Simulation summary

At the r²SCAN level, layered hexagonal Al$_{0.75}$Sc$_{0.25}$N co-doped with 8.33 cat% Zn and 8.33 cat% Ti, held flat (fully relaxed Al$_{28}$Sc$_{12}$Ti$_4$Zn$_4$N$_{48}$ supercell, one special quasi-random structure) (remark: not checked against measurements) shows a relative energy with respect to the wurtzite phase of 84.7 meV per formula unit.
According to r²SCAN, layered hexagonal Al$_{0.67}$Sc$_{0.33}$N co-doped with 4.17 cat% Mg and 4.17 cat% Si, held flat (fully relaxed Al$_{28}$Sc$_{16}$Si$_2$Mg$_2$N$_{48}$ supercell, one special quasi-random structure) (remark: not checked against measurements) has a relative energy with respect to the wurtzite phase of 84.7 meV per formula unit.
According to LDA, (Ga, Y)-codoped AlN in the rocksalt structure (4.17% and 4.17% of cation sites, respectively) (fully relaxed Al$_{44}$Ga$_2$Y$_2$N$_{48}$ supercell, one special quasi-random structure) (remark: the same calculation in r2SCAN+rVV10 missed its lab check) has a relative energy with respect to the wurtzite phase of 249.6 meV per formula unit.
According to r2SCAN+rVV10, zinc blende AlN with Sr on 12.5% of the cation sites and Hf on 12.5% of the cation sites (stress-free, one quasi-random Al36Sr6Hf6N48 cell) (remark: not checked against measurements) has a relative energy with respect to the wurtzite phase of 74.5 meV per formula unit.
According to PBEsol, layered hexagonal GaN co-doped with 25 cat% Zn and 25 cat% Sn, held flat (fully relaxed Ga$_{24}$Zn$_{12}$Sn$_{12}$N$_{48}$ supercell, one special quasi-random structure) (remark: not checked against measurements) has a relative energy with respect to the wurtzite phase of 334.8 meV per formula unit.
According to LDA, rock salt Zn0.67Mg0.33O with La on 8.33% of the cation sites and compensating vacancies on 4.17% of the cation sites (stress-free, one quasi-random Zn26Mg16La4O48 cell) (remark: the same calculation in r2SCAN+rVV10 missed its lab check; a harder search found a lower structure) has a relative energy with respect to the wurtzite phase of 46.3 meV per formula unit.
According to r²SCAN, layered hexagonal Al$_{0.75}$Sc$_{0.25}$N co-doped with 8.33 cat% Ca and 8.33 cat% Zr, held flat (fully relaxed Al$_{28}$Sc$_{12}$Zr$_4$Ca$_4$N$_{48}$ supercell, one special quasi-random structure) (remark: not checked against measurements) has a relative energy with respect to the wurtzite phase of 90.5 meV per formula unit.
According to LDA, layered hexagonal (held flat) AlN with Li on 2.08% of the cation sites and Si on 4.17% of the cation sites (stress-free, one quasi-random Al45Si2LiN48 cell) (remark: not checked against measurements) has a relative energy with respect to the wurtzite phase of 179.3 meV per formula unit.